Simulation summary

TiZrS4 (Pmmn) by r2SCAN meta-GGA => crystal density 3.153 g cm⁻³, mean nearest-neighbour (NN) spacing 2.417 Å, a 3.568 Å, b 4.945 Å, c 15.96 Å, average nearest-neighbor distance at the 2-coordinate S site 2.448 Å
HfTiO4 (I-4m2) by HSEsol => calculated Eg 3.8 eV; vs measured: HfTiO4 (orthorhombic, Pbcn): optical gap 3.42 eV (film, annealed, indirect allowed transition, XPS Hf:Ti 0.38:0.62, optical absorption)